PBE+D3(BJ) gives rutile MgF₂ (space group P4₂/mnm) (ε_biax = +1% in the (001) plane) an energy relative to the unstrained cell of 0.858 meV/atom and a mean in-plane stress, positive in tension of 1.780 GPa.
GGA-PBEsol predicts that rhombohedral ordered PbSe₀.₂Te₀.₈ (space group R3̄m) (ε = -4.5% along [112̄0], all other strain components zero) has an energy relative to the unstrained cell of 18.53 meV/atom and a uniaxial stress, positive in tension of -4.240 GPa.
vdW-DF-cx predicts that orthorhombic InSc₆YN₈ (space group Cmmm) (ε_biax = +4.5% in the (001) plane) has an energy relative to the unstrained cell of 60.79 meV/atom and a mean in-plane stress, positive in tension of 17.02 GPa.
GGA-PBE predicts that trigonal Al₂NP (space group P3m1) (ε_biax = -1% in the (112̄0) plane) has an energy relative to the unstrained cell of 2.241 meV/atom and a mean in-plane stress, positive in tension of -2.373 GPa.
GFN1-xTB (tight binding) predicts that tetragonal AlIn₅N₆ (space group P4̄m2) (biaxially strained by +2.25% in the (001) plane, cell otherwise fixed) has an energy relative to the unstrained cell of 9.024 meV/atom and a mean in-plane stress, positive in tension of 3.714 GPa.
MACE-MPA-0+D3(BJ) (machine-learned potential) gives 1T-HfS₂ (space group P3̄m1) (uniaxial strain ∥ [11̄00]: +2%) an energy relative to the unstrained cell of 3.770 meV/atom and a uniaxial stress, positive in tension of 2.780 GPa.
SevenNet-0 (machine-learned potential) gives perovskite CdCsF₃ (ε_biax = +1% in the (001) plane) an energy relative to the unstrained cell of 1.180 meV/atom and a mean in-plane stress, positive in tension of 0.975 GPa.
GGA-PBEsol predicts that tetragonal ordered Si₀.₅Ge₀.₅ (space group I4̄m2) (ε_biax = -1.6% in the (001) plane) has an energy relative to the unstrained cell of 5.447 meV/atom and a mean in-plane stress, positive in tension of -2.542 GPa.
SevenNet-l3i5 (machine-learned potential) gives tetragonal Cu₇Ir (space group P4/mmm) (ε = +1.5% along [110], all other strain components zero) an energy relative to the unstrained cell of 2.000 meV/atom and a uniaxial stress, positive in tension of 3.366 GPa.
GGA-PBE predicts that tetragonal TiCaSrO₄ (space group I4mm) (ε_biax = -3% in the (001) plane) has an energy relative to the unstrained cell of 21.29 meV/atom and a mean in-plane stress, positive in tension of -9.025 GPa.
PBE+D3(BJ) gives rhombohedral Bi₆PbTe₁₀ (space group R3̄m) (ε_biax = -1.5% in the (0001) plane) an energy relative to the unstrained cell of 3.320 meV/atom and a mean in-plane stress, positive in tension of -1.005 GPa.
GGA-PBE predicts that PbHfO3 (space group Pbam) (+1% uniaxial strain along [010], other dimensions held) has an energy relative to the unstrained cell of 0.948 meV/atom and a uniaxial stress, positive in tension of 2.492 GPa.
DFT-LDA predicts that orthorhombic ordered Ge₀.₅Si₀.₅O₂ (space group Cmmm) (uniaxial strain ∥ [100]: -2%) has an energy relative to the unstrained cell of 6.070 meV/atom and a uniaxial stress, positive in tension of -11.35 GPa.
GGA-PBE gives Ca2SnO4 (space group Pbam) (-1.5% uniaxial strain along [001], other dimensions held) an energy relative to the unstrained cell of 2.289 meV/atom and a uniaxial stress, positive in tension of -3.700 GPa.
PET-OMAD-S (machine-learned potential) predicts that HfZrTiN3 (space group P-6m2) (-1% biaxial strain in the (0001) plane) has an energy relative to the unstrained cell of 3.757 meV/atom and a mean in-plane stress, positive in tension of -5.615 GPa.
GGA-PBEsol gives rhombohedral MgHgSeTe (space group R3m) ([112̄0], [0001] shear strain component = +6.75%) an energy relative to the unstrained cell of 4.833 meV/atom and a shear stress of 0.753 GPa.
PET-OMat-S (machine-learned potential) predicts that rhombohedral Co₃FeS₈ (space group R3̄) (biaxially strained by +2% in the (0001) plane, cell otherwise fixed) has an energy relative to the unstrained cell of 10.68 meV/atom and a mean in-plane stress, positive in tension of 5.952 GPa.
GGA-PBEsol gives cubic ordered HgTe₀.₂₅Se₀.₇₅ (space group P4̄3m) (ε_biax = +3% in the (001) plane) an energy relative to the unstrained cell of 5.700 meV/atom and a mean in-plane stress, positive in tension of 1.047 GPa.
BLYP predicts that Mg2SO (space group P4/mmm) (-0.5% biaxial strain in the (001) plane) has an energy relative to the unstrained cell of 0.280 meV/atom and a mean in-plane stress, positive in tension of -0.978 GPa.
SevenNet-l3i5 (machine-learned potential) predicts that LaTi2BiO6 (space group R32) (+0.8% biaxial strain in the (0001) plane) has an energy relative to the unstrained cell of 1.086 meV/atom and a mean in-plane stress, positive in tension of 1.740 GPa.
GGA-PBE gives tetragonal InGaCu₂Se₄ (space group I4̄) (ε_biax = -2.4% in the (001) plane) (remark: doubtful: it includes the strain energy of another functional's geometry) an energy relative to the unstrained cell of 16.89 meV/atom.
GGA-PBE gives orthorhombic SnHfSrBaO₆ (space group Pmmm) (uniaxial strain ∥ [010]: +0.8%) an energy relative to the unstrained cell of 0.632 meV/atom and a uniaxial stress, positive in tension of 1.778 GPa.
PET-OMat-S+D3(BJ) (machine-learned potential) predicts that trigonal AlGaNP (space group P3m1) (biaxially strained by -3% in the (0001) plane, cell otherwise fixed) has an energy relative to the unstrained cell of 22.34 meV/atom and a mean in-plane stress, positive in tension of -8.417 GPa.
PET-MAD-S 1.6 (machine-learned potential) gives PdZnAl6 (space group Pmmm) (-2% uniaxial strain along [100]) an energy relative to the unstrained cell of 1.842 meV/atom and a uniaxial stress, positive in tension of -2.033 GPa.